With DFT (r2SCAN), we obtain for triclinic DyWO4Br (space group P-1, triclinic) a G-modulus of 25.0 GPa, a Young's modulus of elasticity of 65.1 GPa, a negative ratio of transverse to axial strain of 0.30, a theoretical density of 6.52 g/cm³, a bulk modulus −V(∂P/∂V) of 52.8 GPa and a universal anisotropy factor A_U of 1.8.

With DFT (r2SCAN), we obtain for trigonal ZrNb3V8 (space group P3m1, trigonal) a G-modulus of 21.3 GPa, a Young's modulus of elasticity of 61.5 GPa, a negative ratio of transverse to axial strain of 0.44, a theoretical density of 6.99 g/cm³, a bulk modulus −V(∂P/∂V) of 182 GPa and a universal anisotropy factor A_U of 0.29.

Calculations on CsCu5Se3 (space group Pmma) with DFT (r2SCAN) yield a G-modulus of 12.8 GPa, a Young's modulus of elasticity of 34.1 GPa, a negative ratio of transverse to axial strain of 0.33, a theoretical density of 6.16 g/cm³, a bulk modulus −V(∂P/∂V) of 33.3 GPa and a universal anisotropy factor A_U of 1.5.

With DFT (r2SCAN), we obtain for Ba3MgSb2O9 (space group P-3m1) a G-modulus of 89.8 GPa, a Young's modulus of elasticity of 220 GPa, a negative ratio of transverse to axial strain of 0.23, a theoretical density of 6.68 g/cm³, a bulk modulus −V(∂P/∂V) of 135 GPa and a universal anisotropy factor A_U of 0.22.

Calculations on tetragonal ordered Cd0.5Zn0.5SiP2 (space group I-4, tetragonal) with DFT (r2SCAN) yield a G-modulus of 50.0 GPa, a Young's modulus of elasticity of 126 GPa, a negative ratio of transverse to axial strain of 0.26, a theoretical density of 3.70 g/cm³, a bulk modulus −V(∂P/∂V) of 87.7 GPa and a universal anisotropy factor A_U of 0.56.

With DFT (r2SCAN), we obtain for orthorhombic La2InGe (space group Amm2, orthorhombic) a G-modulus of 34.9 GPa, a Young's modulus of elasticity of 87.2 GPa, a negative ratio of transverse to axial strain of 0.25, a theoretical density of 6.44 g/cm³, a bulk modulus −V(∂P/∂V) of 58.2 GPa and a universal anisotropy factor A_U of 0.47.

Calculations on tetragonal Ti4IrZn3 (space group P4/mmm, tetragonal) with DFT (r2SCAN) yield a G-modulus of 52.4 GPa, a Young's modulus of elasticity of 140 GPa, a negative ratio of transverse to axial strain of 0.34, a theoretical density of 7.95 g/cm³, a bulk modulus −V(∂P/∂V) of 144 GPa and a universal anisotropy factor A_U of 2.5.

Calculations on triclinic ZnAl2SeS3 (space group P1, triclinic) with DFT (r2SCAN) yield a G-modulus of 30.4 GPa, a Young's modulus of elasticity of 75.8 GPa, a negative ratio of transverse to axial strain of 0.25, a theoretical density of 3.22 g/cm³, a bulk modulus −V(∂P/∂V) of 49.8 GPa and a universal anisotropy factor A_U of 1.0.

With DFT (r2SCAN), we obtain for hexagonal ZrBe2 (space group P6/mmm, hexagonal) a G-modulus of 100 GPa, a Young's modulus of elasticity of 237 GPa, a negative ratio of transverse to axial strain of 0.18, a theoretical density of 4.43 g/cm³, a bulk modulus −V(∂P/∂V) of 123 GPa and a universal anisotropy factor A_U of 0.34. Experiment gives it a density of 4.429 g/cm³ (X-ray density).

With DFT (r2SCAN), we obtain for monoclinic TlLu(CO3)2 (space group C2/c, monoclinic) a G-modulus of 23.9 GPa, a Young's modulus of elasticity of 61.7 GPa, a negative ratio of transverse to axial strain of 0.29, a theoretical density of 5.91 g/cm³, a bulk modulus −V(∂P/∂V) of 39.6 GPa and a universal anisotropy factor A_U of 6.9.

With DFT (r2SCAN), we obtain for orthorhombic Ca3SnF2 (space group Cmcm, orthorhombic) a G-modulus of 28.3 GPa, a Young's modulus of elasticity of 70.4 GPa, a negative ratio of transverse to axial strain of 0.24, a theoretical density of 3.35 g/cm³, a bulk modulus −V(∂P/∂V) of 44.8 GPa and a universal anisotropy factor A_U of 0.29.

Calculations on Ag2ZnF8 (space group P4/mcc) with DFT (r2SCAN) yield a G-modulus of 24.4 GPa, a Young's modulus of elasticity of 61.5 GPa, a negative ratio of transverse to axial strain of 0.26, a theoretical density of 4.89 g/cm³, a bulk modulus −V(∂P/∂V) of 39.0 GPa and a universal anisotropy factor A_U of 0.86.

With DFT (r2SCAN), we obtain for tetragonal BaFeNiAs2 (space group I-4m2, tetragonal) a G-modulus of 33.9 GPa, a Young's modulus of elasticity of 86.9 GPa, a negative ratio of transverse to axial strain of 0.28, a theoretical density of 6.48 g/cm³, a bulk modulus −V(∂P/∂V) of 66.5 GPa and a universal anisotropy factor A_U of 0.75.

With DFT (r2SCAN), we obtain for tetragonal Zr2CuAs4 (space group P-4m2, tetragonal) a G-modulus of 59.3 GPa, a Young's modulus of elasticity of 152 GPa, a negative ratio of transverse to axial strain of 0.28, a theoretical density of 6.98 g/cm³, a bulk modulus −V(∂P/∂V) of 112 GPa and a universal anisotropy factor A_U of 0.38.

Calculations on orthorhombic NaCdAlF6 (space group Pnma, orthorhombic) with DFT (r2SCAN) yield a G-modulus of 28.3 GPa, a Young's modulus of elasticity of 74.1 GPa, a negative ratio of transverse to axial strain of 0.31, a theoretical density of 4.09 g/cm³, a bulk modulus −V(∂P/∂V) of 61.8 GPa and a universal anisotropy factor A_U of 0.90.

With DFT (r2SCAN), we obtain for florenskyite (TiFeP) a G-modulus of 111 GPa, a Young's modulus of elasticity of 273 GPa, a negative ratio of transverse to axial strain of 0.23, a theoretical density of 5.93 g/cm³, a bulk modulus −V(∂P/∂V) of 167 GPa and a universal anisotropy factor A_U of 0.28.